First-principles data

Si–O bond cleavage in the low-k organosilicate cluster model Si(CH$_3$)(OH)$_2$–OSiH$_3$ by two HF molecules in aqueous solution, 3 additional explicit water molecules, 1 M preassociated etchant, associative pathway | PBE0-D3(BJ)/SMD//B3LYP-D4 (remark: this method missed its lab check; in ωB97M-V/SMD it lies below a neighboring minimum, so is no barrier from that side) | TS3 free energy vs. free reactants (Si-O bond rupture, 25 °C): 51.0 kJ/mol
H/Si$_{0.5}$Ge$_{0.5}$(100)-(2×1) at a coverage of 1 H per dimer atom, recoil ejection of H from the surface, 3.324 eV H recoil perpendicular to and away from the surface, outermost site, 1 H–Ge surface bond, cell area 1.22 nm², 0 K, one run | r²SCAN molecular dynamics | potential energy gain after 2.26 fs: 1.00 eV | potential energy gain after 5.23 fs: 2.24 eV | potential energy gain after 9.63 fs: 2.79 eV | potential energy gain after 15.85 fs: 3.02 eV
Mo(110)-(2×1) with 0.5 ML of O in threefold hollow sites, Hf atom (in C9H17HfN2; bonded to 2 N and 5 C, and to 2 O of the surface) of reacted HfCp(NMe2)3 (split into C9H17HfN2 (on Mo and O) and C2H6N (on Mo)), surface concentration Γ = 0.89 nm⁻² | RPBE ΔSCF on r²SCAN+rVV10 geometries (remark: not checked against measurements; other products may be lower; less sure for a transition metal in a compound) | core-level Hf 4f7/2 binding-energy shift (relative to Hf bonded to 3 N and 5 C in gaseous HfCp(NMe2)3, after adding the adsorbate-free surface's work function): 0.53 eV
aqueous half-reaction [Co(OH)(H2O)5]²⁺ + H⁺ + e⁻ ⇌ [Co(H2O)6]²⁺ | r²SCAN-D4/SMD//B3LYP-D4 with 12 explicit outer waters (remark: the method's mean absolute error on like measurements is 0.30 V) | E°_red (vs. SHE): 1.07 V
amorphous indium gallium zinc oxide with an atomic ratio of In:Ga:Zn = 1:4:1, 17 O atoms (those within 4 Å of the defect) at an O vacancy holding two H (charge 0; as two H on metals; the missing O was bonded to 3 Ga; nearest metals Ga at 1.8 Å, Ga at 2.0 Å, Ga at 2.4 Å, Ga at 2.8 Å and Zn at 3.2 Å) | r²SCAN (remark: not checked against measurements; a learned potential made the glass) | mean O 1s binding energy shift in the initial-state approximation, relative to the same atoms without the defect: -0.06 eV
gaseous Ti(SiH3)4, name: tetrakis(silyl)titanium | binary-encounter-Bethe (BEB) theory on Hartree-Fock orbitals with an ωB97M-V threshold (remark: not checked against measurements; Hartree-Fock's electronic state may differ from DFT's) | σ$_{ion}$ (total, electron impact, 70 eV): 22.2 Å² | σ$_{ion}$ (total, electron impact, 100 eV): 20.6 Å² | σ$_{ion}$ (total, electron impact, 200 eV): 15.3 Å² | σ$_{ion}$ (total, electron impact, 500 eV): 8.55 Å² | σ$_{ion}$ (total, electron impact, 1000 eV): 5.07 Å²
amorphous SiO$_2$ surface bearing 4.1 OH groups per nm², Mo(CO)6 adsorbed on a full inhibitor layer of bis(dimethylamino)dimethylsilane (bound by SiMe2(NMe2)2 + H* → SiC4H12N* + C2H7N; 2.1 per nm²), simulation cell cross-section 1.45 nm² | transition-state theory on rev-vdW-DF2//r²SCAN+rVV10 (remark: not checked against measurements; one patch of a glass that a learned potential made; the slab has a lower form; with estimated vibrations) | 150 °C rate constant for desorption as the intact molecule, as log10(k/s⁻¹): 12.3
a free-standing (011) film of 8 cation layers cut from polar orthorhombic (Pca21) Hf0.5Zr0.5O2, polar axis c, Hf and Zr in alternate planes, with 3 HF taken up on each face per 37 Å² cell | r²SCAN on r²SCAN+rVV10 geometries (remark: not checked against measurements; includes the effect of the field from its faces' net charge; rough, as the bare film leaves this phase) | adsorption energy per HF relative to the bare film (negative if favorable): -1.710 eV
wurtzite Zn$_{0.67}$Mg$_{0.33}$O alloyed with Sr at 4.17% of the cation sites, zero external stress, random alloy modelled by one Zn$_{30}$Mg$_{16}$Sr$_2$O$_{48}$ SQS | HSE06 (remark: not checked against measurements) | low-frequency dielectric constant for E ⊥ c, clamped cell: 7.17 | static relative permittivity ε$_r$ along c at constant strain: 8.29
clean (0001) surface of the β polymorph of Si$_3$N$_4$, band of the N-C stretch of CH2 bonded to C and N (mixed with the rock of CH3 bonded to N; rock of CH3 bonded to C; the 2nd highest in wavenumber of 3 such; 2 modes per cell) at the reacting site after the step Hf(NEtMe)4 → Hf(NEtMe)3* + NEtMe*, supercell cross-section 1.5 nm² | PBEsol (remark: not checked against measurements; the product may have lower forms) | I$_{IR}$ per cell (E ⊥ surface): 41 km/mol
YRh2Si [P63/mmc], r2SCAN structure | r²SCAN with spin–orbit coupling + Boltzmann transport with a constant mean free path (remark: the same calculation in r2SCAN missed its lab check; a component's sign depends on the scattering that is assumed; so anisotropic that a polycrystal's value can lie far from the mean) | low-field Hall coefficient R$_0$ for H ∥ a at T = 295 K: 4.05 ×10⁻¹⁰ m³/C | normal Hall coefficient at 295 K in a weak magnetic field parallel to c (negative for n-type conduction): 6.89 ×10⁻¹⁰ m³/C | directional mean of the ordinary Hall coefficient for ω$_{cτ}$ ≪ 1 at 295 K (R$_H$ < 0 for electrons): 4.99 ×10⁻¹⁰ m³/C
reaction Ti(N(CH3)2)4* → Ti(CH3NCH2)(N(CH3)2)3* + H* on Si-terminated C54-TiSi2(111) | rev-vdW-DF2 (remark: this method missed its lab check; the barrier may be too low, as DFT didn't follow the whole path) | activation energy from the adsorbed reactant: 1.24 eV | transition-state energy referenced to the vapor-phase reactant: -0.62 eV
BuPO3H2 adsorbed on hydroxylated monoclinic ZrO2(-111), with 4.5 bridging OH per nm², coverage 0.75 per nm², reacted: split into C4H10PO3 (on Zr) and H (on O), 1 O-H bond opened | rev-vdW-DF2//r²SCAN+rVV10 (remark: not checked against measurements; other products may be lower) | ΔE$_{ads}$, reactive, from the gas phase (exothermic < 0): -2.58 eV
elementary step cyclo[C(O)CH$_2$CHCHCHCH$_2$CH$_2$CH]* + O* -> cyclo[C(O)CH$_2$CHCHCHCHCH$_2$CH]* + OH* on the Cu(111) surface | optB88-vdW//rev-vdW-DF2 (remark: not checked against measurements) | reaction energy relative to isolated adsorbed species, without coadsorbate interactions: -0.28 eV
cubic RuSi [Pm-3m], free-standing (110) slab, 0.82 nm thick,, number of atomic layers N = 4 | RPBE on rescaled r²SCAN geometries | Fermi-level DOS per atom: 0.403 states/(eV atom)
α-Al$_2$O$_3$, Fe-for-Al substitution, charge state +2, 3 unpaired electrons, free-carrier scattering neglected, defect concentration 1 × 10²⁰ cm⁻³, directionally averaged | PBEsol (partly with r²SCAN force constants) + T-matrix and Boltzmann transport (remark: the same calculation in r2SCAN missed its lab check on dopants that give free carriers; the defect's scattering is probably a little low; leaves out scattering by the defect's spin or reorientation) | κ$_L$ (300 K, defect IFC perturbation only): 32.8 W/m·K
gaseous Si(NMe2)2, name: bis(dimethylamido)silicon | r²SCAN-D4//ωB97X-D3(BJ) (remark: not checked against measurements) | vertical ionization potential: 7.37 eV | AIE: 7.23 eV
one Sc atom on a free-standing 1H-WS$_2$ monolayer with a top-bottom S vacancy pair at the closest possible separation, at its adsorption site | r²SCAN+rVV10 | Sc Bader charge: 1.41 e | local magnetic moment on the Sc atom from Hirshfeld partitioning: 0.42 μB | net magnetic moment (spin): 1 μB | shortest Sc–W interatomic distance: 2.72 angstrom | shortest Sc–S interatomic distance: 2.79 angstrom
Ir(111)-(2×2) with 0.25 ML of O in fcc sites, Cl atom (in Cl2P; bonded to P, and to Ir of the surface) of reacted PCl3 (split into Cl2P (on Ir and O) and Cl (on Ir)), surface concentration Γ = 0.98 nm⁻² | RPBE ΔSCF on r²SCAN+rVV10 geometries (remark: not checked against measurements; other products may be lower) | Cl 2p3/2 XPS chemical shift referenced to Cl bonded to P in the free PCl$_3$ molecule after addition of the adsorbate-free surface's work function: -1.92 eV
bare W(110), O atom (in CO; bonded to C, and to 2 W of the surface) of reacted W(CO)6 (split into C5O5W (on W) and CO (on W)), coverage 0.88 per nm² | r²SCAN on r²SCAN+rVV10 geometries (remark: other products may be lower) | ground-state Bader charge of O: -1.18 e | Bader atomic charge q(O) in the core-hole final state, hole charge counted: -0.78 e | number of electrons gained by the adsorbate on core-hole formation from Bader analysis, which overestimates the charge transfer: 0.89
surface-fluorinated β-Ga$_2$O$_3$(010), 11.6 F nm⁻², reaction Ga* + 3 F* + SiBr4(g) → Ga vacancy + GaF2Br(g) + SiFBr3(g) at a top Ga atom (originally bonded to 3 F and 2 O), 1.37 nm^2 surface supercell | r²SCAN+rVV10 (remark: this method missed its lab check on which materials etch; the surface is metastable, as it has a lower form) | overall energy of reaction per atom etched: 3.85 eV
gas-phase dissociation GeMe3(CF3)⁺ → GeMe3⁺ + CF3 | ωB97M-V//ωB97X-D3(BJ) (remark: not checked against measurements) | ΔE$_{diss}$(0 K): 0.40 eV
the aqueous cleavage of the Ge-O bond of Ge(GeH3)3-OH (a cluster model of germanium) by H3PO4, 3 further explicit waters, etchant at 1 mol/L, associative path | PBE0-D3(BJ)/SMD//B3LYP-D4 (remark: this method missed its lab check; rough, as its top isn't a saddle) | Gibbs free energy barrier at 25 °C (largest rise from the reactants or any preceding minimum): 52.1 kJ/mol | decadic logarithm of the Eyring–Polanyi rate per bond in s⁻¹ at 25 °C with etchant at 1 mol dm⁻³: 3.7
decomposition of chemisorbed or physisorbed CNH to surface-bound CN and H on Co/Si-terminated CoSi$_2$(110) | r²SCAN+rVV10//rev-vdW-DF2 (remark: not checked against measurements) | reaction energy relative to isolated adsorbed species, without coadsorbate interactions: -0.19 eV